Computed values

Formula, Symmetry, System, Method, Remark, Result
Si₂CN₄, Aea2, substitutional Sc impurity at the C site, DD-RSH-CAM, this charge state isn't settled, "distance from the Sc atom to its nearest neighbour, N (charge -5) 1.90 Å; displacement of the Sc atom from the lattice site (charge -5) 1.51 Å"
InAl₇N₈ (indium aluminum nitride), Cm, "substitutional Sc impurity at the Al site, an ordered alloy, on the 2a site with 4 N neighbours at a mean 1.91 Å", hybrid DFT (HSE06), -, "distance from the Sc atom to its nearest neighbour, N (charge 0) 2.04 Å; displacement of the Sc atom from the lattice site (charge 0) 0.04 Å"